Fm-3m PbTe (111) with a R-3c Al2O3 (0001) overlayer; r²SCAN+rVV10; W_sep 1.03 J/m^2; shortest interatomic distance across the interface 2.44 Å; interface dipole potential 0.25 eV
Fdd2 Ba3P4 (010) with a P6_3/mmc Pr (0001) overlayer; r²SCAN+rVV10 (remark: this method failed a lab check: work of separation); W_sep 1.44 J/m^2
Pm-3m PbTiO3 (100) with a F-43m InAs (100) overlayer; r²SCAN+rVV10; W_sep 0.69 J/m^2; shortest interatomic distance across the interface 2.27 Å; interface dipole potential 0.72 eV
Pnma Na2S5 (110) with a Pnma Sb2Se3 (100) overlayer; r²SCAN+rVV10; W_sep 0.20 J/m^2; shortest interatomic distance across the interface 2.84 Å; interface dipole potential 0.38 eV
P4_2/mnm ZnF2 (100) with a P6_3/mmc MoTe2 (0001) overlayer; r²SCAN+rVV10; W_sep 0.29 J/m^2; shortest interatomic distance across the interface 3.20 Å; interface dipole potential -0.32 eV
Ta (110)/HfN (110) stack; r²SCAN+rVV10; W_sep 3.90 J/m^2; work of adhesion (lesser of the work of separation and twice the metal surface energy) 3.90 J/m^2; equilibrium contact angle 69 degrees; interface distance d_int 2.16 Å
P6_3/mmc MoS2 (0001) with a P4_2/mnm SnO2 (101) overlayer; r²SCAN+rVV10; W_sep 0.43 J/m^2; shortest interatomic distance across the interface 2.85 Å; interface dipole potential 0.46 eV
P6_3/mmc WSe2 (0001) with a P6_3/mmc Tb (0001) overlayer; r²SCAN+rVV10 (remark: this method failed a lab check: work of separation); W_sep 1.25 J/m^2
P4/mbm Nb3Si2 (100) with a P4_12_12 Ti5Si4 (101) overlayer; r²SCAN+rVV10; W_sep 3.86 J/m^2; shortest interatomic distance across the interface 2.45 Å; work function of the film minus that of the substrate 1.03 eV
CuPd (110)/tetragonal zirconia-structured HfO2 (001) stack; r²SCAN+rVV10 (remark: this method failed a lab check: a work of adhesion's change between two substrates); W_sep 1.26 J/m^2; work of adhesion (lesser of the work of separation and twice the metal surface energy) 1.26 J/m^2; equilibrium contact angle 111 degrees
P6/mmm TiB2 (10-11) with an Im-3m K (110) overlayer; r²SCAN+rVV10; W_sep 1.09 J/m^2; shortest interatomic distance across the interface 2.92 Å; work function of the film minus that of the substrate -2.16 eV
TiN (001)/Ta2C (01−12) stack; r²SCAN+rVV10; W_sep 2.27 J/m^2; work of adhesion (lesser of the work of separation and twice the metal surface energy) 2.27 J/m^2; equilibrium contact angle 74 degrees; interface distance d_int 2.15 Å
RuAl (110)/B-terminated Mo2B (001) stack; r²SCAN+rVV10; W_sep 4.36 J/m^2; work of adhesion (lesser of the work of separation and twice the metal surface energy) 4.36 J/m^2; equilibrium contact angle 52 degrees; interface distance d_int 1.58 Å
R-3m B (10-11) with a Pm-3m SmRh (111) overlayer; r²SCAN+rVV10 (remark: this method failed a lab check: work of separation); W_sep 4.14 J/m^2
Fd-3m Ge (111) with a Pnma ZrPtGe (001) overlayer; r²SCAN+rVV10 (remark: this method failed a lab check: work of separation); W_sep 2.50 J/m^2
I-42d CuPN2 (100) with a Pnma Ni2Ge (101) overlayer; r²SCAN+rVV10 (remark: this method failed a lab check: work of separation); W_sep 2.55 J/m^2
CuAu (101)/β-gallia-structured Ga2O3 (100) stack; r²SCAN+rVV10 (remark: this method failed a lab check: a work of adhesion's change between two substrates); W_sep 0.79 J/m^2; work of adhesion (lesser of the work of separation and twice the metal surface energy) 0.79 J/m^2; equilibrium contact angle 116 degrees
R-3m MgAl2Se4 (0001) with a P-3m1 HfSe2 (0001) overlayer; r²SCAN+rVV10; W_sep 0.27 J/m^2; shortest interatomic distance across the interface 3.88 Å; interface dipole potential 0.04 eV
P-4m2 Si3Ge (112) [diamond structure (110)] with a Pnnm NiSb2 (110) overlayer; r²SCAN+rVV10 (remark: this method failed a lab check: work of separation); W_sep 1.93 J/m^2
Al3Sc (111)/ThO2 (111) stack; r²SCAN+rVV10 (remark: this method failed a lab check: a work of adhesion's change between two substrates); W_sep 0.98 J/m^2; work of adhesion (lesser of the work of separation and twice the metal surface energy) 0.98 J/m^2; equilibrium contact angle 110 degrees
P-43m Cu3NbS4 (110) with a Pnma GdScO3 (100) overlayer; r²SCAN+rVV10; W_sep 0.94 J/m^2; shortest interatomic distance across the interface 1.88 Å; interface dipole potential -1.77 eV
I4_1/amd In2S3 (001) with a Fdd2 Ag2O3 (010) overlayer; r²SCAN+rVV10; W_sep 1.50 J/m^2; shortest interatomic distance across the interface 1.60 Å; interface dipole potential 0.46 eV
P-4m2 AlInAs2(001) [zincblende (100)] on Cmce LaOS(201); r²SCAN+rVV10; W_sep 0.83 J/m^2; shortest interatomic distance across the interface 2.12 Å; interface dipole potential 0.92 eV
Ag (001)/LaAlO3 (10−10) stack; r²SCAN+rVV10 (remark: this method failed a lab check: a work of adhesion's change between two substrates); W_sep 0.77 J/m^2; work of adhesion (lesser of the work of separation and twice the metal surface energy) 0.77 J/m^2; equilibrium contact angle 114 degrees